| Formula | System | Functional | Energy change of the cation on relaxation from the neutral geometry [eV] |
|---|---|---|---|
| gaseous SiCl3(OAc) | name: (acetato)trichlorosilane | ωB97M-V//ωB97X-D3(BJ) | -0.68 |